First-principles data

hexagonal InBi (P6₃/mmc, #194) | PBE | calculated band gap 0.00 eV